DFT results

[r2SCAN] HoNi2B2C (I4/mmm): heat of formation = -0.58 eV per atom
[r2SCAN] PdRa2H6 (Cmce): heat of formation = -0.51 eV per atom
[r²SCAN+rVV10] ScN2H6Cl3 (P-1): heat of formation = -1.18 eV per atom
[r2SCAN] Cu4MgSr2Ge3 (P-4m2): heat of formation = -0.33 eV per atom